r²SCAN gives an O atom (bonded to 2 Ga and 1 Zn at 1.85 to 1.99 Å) in amorphous multicomponent oxide with In, Ga and Zn cations in a mole ratio of 1:4:1 (defect-free, quenched sample 8) (remark: such values missed their lab check; a learned potential made the glass) a quadrupole coupling C_Q of ¹⁷O of 5.62 MHz and a field-gradient asymmetry η of 0.72.
r2SCAN+rVV10 gives the reaction Ge-O + NH3 → Ge-NH2 + H-O of one molecule with one Ge-O bond in non-crystalline GeO₂ (at one 1.77 Å bond picked for a low transition state, with the attacked Ge bonded to 4 O, and the leaving O to 2 Ge at an angle of 114° to the bond) (remark: a learned potential made the glass) a zero-point correction to the energy of the molecule beside the bond before it reacts (relative to the free gas and the empty glass) of 0.17 eV, a zero-point correction to the transition-state energy (relative to the free gas and the empty glass) of 0.09 eV and a zero-point correction to the reaction energy (from the free gas and the empty glass) of 0.11 eV.
transition-state theory with Eckart tunneling on r2SCAN-D4//ωB97X-D3(BJ) gives the gas-phase oxidative addition Rh(MeCp) + CH4 → RhH(MeCp)(CH3) (remark: the same calculation in ωB97M-V missed its lab check on rates; needs a change of spin, so may be far slower; may be far slower at low pressure) a log10 of the rate constant in cm³ molecule⁻¹ s⁻¹ (100 °C, singlet path, high-pressure limit) of -10.7, a log10 of the rate constant in cm³ molecule⁻¹ s⁻¹ (200 °C, singlet path, high-pressure limit) of -11.2, a log10 of the rate constant in cm³ molecule⁻¹ s⁻¹ (300 °C, singlet path, high-pressure limit) of -11.6 and a log10 of the rate constant in cm³ molecule⁻¹ s⁻¹ (400 °C, singlet path, high-pressure limit) of -11.8.
rev-vdW-DF2 gives SiH2CH3 adsorbed on Si-terminated C54-TiSi2(111) precovered with 3.9 (Cp) per nm² (1.82 nm² cell) (remark: the layer has a lower arrangement that the search missed) a net Bader charge on the adsorbate of -0.07 e, a work function change on adsorption of -0.13 eV and a highest harmonic wavenumber of the adsorbate of 3057 cm-1.
r2SCAN+rVV10 gives the ligand transfer F* + Hacac → acac* + HF, which hands acac to a top Sr atom (originally bonded to 7 F) on SrF₂(111) (1.29 nm² cell) (remark: not checked against measurements) an adsorption energy before reaction (negative if bound) of -0.90 eV, a reaction energy (from the separated reactants to the separated products) of 0.40 eV, a reaction energy (from the separated reactants to the adsorbed products, before desorption) of -0.08 eV and a desorption energy of the gaseous product of 0.49 eV.
LC-ωPBE-D3(BJ)/SMD//B3LYP-D4 predicts that aqueous Hf-O scission with OH⁻ as the etching species (HfF₃-OHf(OH)₃ cluster for HfO₂) (3 further explicit waters, etchant at 1 mol/L, hydrolysis) (remark: this method missed its lab check; includes the metal's uptake of water; the metal may hold too few waters; forms with a further bridge, which can be much lower, were left out) has a Gibbs energy of the reactant complex relative to the separated reactants (25 °C) of -182.5 kJ/mol, a Gibbs energy of the transition state relative to the separated reactants (Hf-O breaks, 25 °C) of -112.8 kJ/mol and a Gibbs energy of the product complex relative to the separated reactants (25 °C) of -135.2 kJ/mol.
optB88-vdW on rev-vdW-DF2 geometries predicts that an ordered monolayer of the silanetriol C10H7F17O3Si (O-H* + R-Si(OH)3 → O-Si(OH)2R* + H2O, R = 1H,1H,2H,2H-perfluorodecyl) on hydroxylated monoclinic HfO₂(001) at a bridging-OH density of 7.6 nm⁻² (3.79 molecules per nm², 1 per cell) (remark: this kind of calculation missed its lab check; such changes were mostly too negative; the silanes aren't cross-linked) has a change in work function on coating (the step in the vacuum level, with no band bending) of 1.24 eV.
PBEsol ΔSCF on r2SCAN+rVV10 geometries gives a C atom (in C6H5CoO; bonded to O and Co, and to 3 Ni of the surface) of the adsorbed product of the step CoCp(CO)2 → Co(C5H5)(CO)* + CO* on adsorbate-free Ni(111) (coverage 1.20 per nm²) (remark: its lab check passed, but had no case like this; the product may have lower forms) a core-level C 1s binding energy (from the Fermi level, calibrated to one measured line) of 285.41 eV.
PBE0-D3(BJ)//ωB97X-D3(BJ) predicts that the gas-phase ion-pair formation e⁻ + BMe2(hfac) → BMe2⁺ + hfac⁻ + e⁻ (hfac: hexafluoroacetylacetonato) (remark: not checked against measurements) has a thermochemical threshold energy at 0 K of 7.60 eV.
HSE06 (relaxed in HSE06) predicts that interstitial O in non-crystalline In-Zn oxide of metal ratio In:Zn = 1:3 (mean over sites) (remark: a learned potential made the glass; not checked against measurements; it may sooner change its charge at some sites; a lower hop is often missed) has a lowest single-hop barrier (charge -2, the spare oxide ion moves on) of 0.69 eV.
r2SCAN+rVV10 gives the etch step *AsH + HF(g) → F (on 1 In) + *AsH-H (HF splitting its H-F bond; once the site has reacted with 1 HF) on InAs(110) (clean surface) (1.57 nm² cell) (remark: not checked against measurements; other bonds change too) an energy of the same dissociation (from the separated reactants to its lowest product found, which may be bonded otherwise than in the equation) of -0.65 eV.
PBEsol predicts that diffusion of the W self-interstitial along the (103)[010] symmetric tilt grain boundary in C11b WSi2 (remark: not checked against measurements) has a migration barrier (along [010]) of 2.23 eV.
TASK gives interstitial O near the interface of SiO2 on 4H-SiC(11-20) (0.8 Å into the amorphous SiO2 from interface 1, bonded to 2 Si at charge 0, bonded to 2 Si at charge -2) (remark: one site in one model; a metastable level in HSE06; includes a wider rearrangement of the stack; its rebonding leaves an atom further out short of a bond; the defect moves or rebonds away from this site; not converged with the cell's size; its depth differs with its charge; the same calculation in HSE06 missed its lab check) a transition level above valence band of 4H-SiC (-1/-2) of 1.92 eV.
HISS gives a vacancy on the Si site with added H near the Si₂N₂O/Si(001) interface (3.5 Å into the Si from interface 1) (remark: one site in one model; a broken-symmetry spin state; the same calculation in HSE06 missed its lab check) a transition level above valence band of Si (+1/0) of 0.08 eV and a transition level above valence band of Si (0/-1) of 1.08 eV.
transition-state theory on HSE06-D3(BJ)//r2SCAN+rVV10 with a ωB97M-V cluster correction gives the etch step (*N)2(*NH)SiH + HCl(g) → (*N)(*NH)SiHCl + *NH (HCl breaking the Si-N back bond (to *N)) on β-Si₃N₄(0001) with 6.0 Si-H and 6.0 NH per nm² (1.50 nm² cell) (remark: r2SCAN+rVV10 missed its lab check on barriers) a log10 of the rate of crossing the barrier in s⁻¹ (from the gas at 1 Torr, per free site, 25 °C) of -15.2, a log10 of the rate of crossing the barrier in s⁻¹ (from the gas at 1 Torr, per free site, 250 °C) of -7.6, a log10 of the rate of crossing the barrier in s⁻¹ (from the gas at 1 Torr, per free site, 600 °C) of -3.6, a log10 of the rate constant of crossing the barrier in s⁻¹ (from the adsorbed state, 25 °C) of -9.8, a log10 of the rate constant of crossing the barrier in s⁻¹ (from the adsorbed state, 250 °C) of -0.5 and a log10 of the rate constant of crossing the barrier in s⁻¹ (from the adsorbed state, 600 °C) of 4.4.
PBEsol gives an ordered alloy with Sn on 1 of 16 W sites in W (Im-3m) (neutral W15Sn cell of symmetry Pm-3m) a mean lattice constant a (of the host's cell) of 3.168 Å.
PBEsol predicts that C diffusion along the coincidence interface of Mo(110) with Ta-terminated WC-type TaN(0001) (matched at 15:14 surface cells, rotated by 0.4°, TaN strained by 1.4% and -0.7%) (remark: the same calculation in r2SCAN missed its lab check; an idealized interface) has a segregation energy from its most stable site in bulk Mo (negative if bound) of -2.12 eV.
r²SCAN gives ZnTe:Cu (F-43m, [Cu] = 1.1×10²¹ cm⁻³, 6.25% of the Zn sublattice) (periodic array of neutral dopants, at the undoped r2SCAN+rVV10 lattice, site symmetry -43m) (remark: not checked against measurements) a mean nearest-neighbor distance of Cu of 2.563 Å, a displacement of Cu from the lattice site of 0.00 Å and a mean nearest-neighbor distance of the replaced atom in the undoped host of 2.633 Å.
PBEsol (partly with r2SCAN force constants) + T-matrix and Boltzmann transport predicts that W on the In site in IGZO (ZnInGaO₄) (R3m) (ordered model, charge +2, 1 unpaired electron, no free-carrier scattering, 1e20 defects/cm³) (remark: the same calculation in r2SCAN missed its lab check on dopants that give free carriers; the defect's scattering is probably a little low; leaves out scattering by the defect's spin or reorientation; the change in the bonds probably reaches beyond the atoms calculated; the real, disordered material conducts heat much less well; sensitive to a small gap between the defect's levels) has a lattice thermal conductivity at 300 K (perpendicular to c) of 18.4 W/(m K) and a lattice thermal conductivity at 300 K (along c) of 13.4 W/(m K).
r²SCAN gives a Zn atom (bonded to 4 O; to 6 O without the defect; 2.45 Å from the defect) at an O vacancy holding one H (charge +1; as H on metal; the missing O was bonded to 2 Ga and 2 Zn; nearest metals Ga at 1.7 Å, Ga at 2.2 Å, Zn at 2.5 Å, Zn at 2.5 Å and Zn at 2.9 Å) in amorphous GaZnO_x (Ga/Zn = 2/1) (remark: such values missed their lab check; a learned potential made the glass; the sign means little, as η is near 1) a quadrupole coupling C_Q of ⁶⁷Zn of -27.0 MHz and a field-gradient asymmetry η of 0.97.
PBEsol on r2SCAN+rVV10 geometries gives the layered Ruddlesden-Popper perovskite Ba₅Zr₄O₁₃ (stress-free, space group Ccce, the ideal Ruddlesden-Popper cell's axes a ≤ b) (remark: this method missed its lab check; its symmetry isn't settled) an optical permittivity along a of 4.78, an optical permittivity along b of 4.78 and an optical permittivity along c of 4.81.
RPBE//r2SCAN+rVV10 gives the removal of one surface atom as Mo(g) on Br-adsorbed Mo(211) (θ = 6.2 Br/nm², initially adsorbate-free surface) (0.97 nm² cell) (remark: not checked against measurements; an upper bound; r2SCAN+rVV10's magnetism here may be an artefact) a removal energy (at the easiest site found, with any ligands taken from the surface) of 6.31 eV.
r2SCAN+rVV10 gives the etch step (*Ge)3Ge(CH3) + HCl(g) → (*Ge)2GeCl(CH3) + *GeH (HCl breaking the Ge-Ge back bond) on H-terminated Ge(111) with one H per top-layer Ge atom (1.25 nm² cell) (remark: this method missed its lab check on barriers; a lower path may exist) an activation barrier (from the adsorbed state) of 1.74 eV, a transition-state energy (relative to the separated reactants) of 1.59 eV, a reverse barrier of 1.15 eV and an overall barrier (largest rise from any state to a later one) of 1.74 eV.
HSE06 predicts that Hf on Al's site next to Hf on Al's site in alpha-Al2O3 (R-3c) (charge -1, spin 1/2, about Ci symmetry, nucleus: Al with 6 O at 1.83 to 1.99 Å, 3.23 Å from the atom with the most spin, mean of 2 alike) (remark: the isotropic part lacks core polarization) has an isotropic ²⁷Al hyperfine coupling a of 20.2 MHz and an axial ²⁷Al hyperfine coupling b (A∥ = a + 2b) of 0.43 MHz.
r²SCAN gives an H atom (neighbours In at 1.79 Å (which has 4 O); nearest O at 2.51 and 2.52 Å) at interstitial H (charge -1; as H on metal; nearest metals In at 1.8 Å, Ga at 2.3 Å, In at 2.9 Å, In at 2.9 Å and In at 3.7 Å) in amorphous multicomponent oxide with In, Ga and Zn cations in a mole ratio of 10:1:1 (remark: such values missed their lab check, which had only other elements; a learned potential made the glass; usually not the lowest form at this charge) a quadrupole coupling C_Q of ²H of 0.054 MHz and a field-gradient asymmetry η of 0.11.
HSE06 gives Zn on the Ti site in anatase titanium(IV) oxide (net spin 2 μB at charge +2 and 1 μB at charge +1) (remark: the same atoms are lower as another defect) a mass-weighted displacement ΔQ between the charge states (+2/+1) of 2.28 amu^½ Å and a largest displacement of an atom between the charge states (+2/+1) of 0.16 Å.
r²SCAN predicts that an O atom (bonded to 2 Ga and 1 Zn at 1.81 to 2.11 Å) in amorphous multicomponent oxide with In, Ga and Zn cations in a mole ratio of 2:3:1 (defect-free, quenched sample 3) (remark: such values missed their lab check; a learned potential made the glass) has a quadrupole coupling C_Q of ¹⁷O of -4.25 MHz and a field-gradient asymmetry η of 0.71.
HSE06 gives a pair made of Cl on the O site and Mg on the Zr site in monoclinic zirconium(IV) oxide (charge -2, spin 1/2, on the O site with 3 Zr at a mean 2.09 Å, about C1 symmetry, nucleus: Zr with 7 O at 2.05 to 2.29 Å, 3.29 Å from the atom with the most spin) (remark: hardly checked against measurements for such a metal; much of the isotropic part may be the PAW potential's error; the isotropic part is numerically unsure by about 3 MHz; the orbital term is left out, and may be large; the isotropic part lacks core polarization) an isotropic ⁹¹Zr hyperfine coupling a of 6.88 MHz.
PBEsol predicts that magnesium at the coincidence-lattice interface of iridium (111) with the nitrogen-terminated (111) face of TiN (one solute atom per 1.02 nm², matched at 16:13 surface cells, rotated by 13.9°, TiN strained by 0.8% and 0.8%) (remark: the same calculation in r2SCAN missed its lab check; an idealized interface, with no sites tried inside the TiN) has a Rice-Wang change in the work of separation per solute atom (negative if embrittling) (solute on the Ir fracture surface) of -0.71 eV.
r2SCAN molecular dynamics gives the recoil ejection of H from the surface of 4H-SiC(0001):H, one H per outermost Si atom (kick along the outward normal to the H atom, which has 1 H-Si bond to the surface and is outermost, 0.98 nm² cell at 0 K) (remark: not checked against measurements) an outward kinetic energy left to the H once it has escaped (estimated after a recoil of 4.075 eV) of 0.10 eV and an outward kinetic energy left to the H once it has escaped (estimated after a recoil of 5.812 eV) of 1.85 eV.
r2SCAN-D4/SMD//B3LYP-D4 predicts that the reaction of the F⁻ anion with SiH₂(OH)–Ge(SiH₃)₃ (model compound for SiGe) that cleaves the Si–Ge linkage in water (3 further explicit waters, etchant at 1 mol/L, associative path) (remark: this method missed its lab check) has a Gibbs energy of the reactant complex relative to the separated reactants (25 °C) of 14.4 kJ/mol, a Gibbs energy of the first transition state relative to the separated reactants (Si-F forms, 25 °C) of 32.4 kJ/mol, a Gibbs energy of the second intermediate relative to the separated reactants (with the bond broken and a new group on the center, 25 °C) of -9.7 kJ/mol, a Gibbs energy of the third transition state relative to the separated reactants (H transfer, 25 °C) of 2.5 kJ/mol and a Gibbs energy of the product complex relative to the separated reactants (25 °C) of -38.7 kJ/mol.
HSE06 gives Si on the Zn site in zincblende zinc monosulfide a distance from the Si atom to its nearest neighbour, S (charge 0) of 2.28 Å and a displacement of the Si atom from the lattice site (charge 0) of 1.39 Å.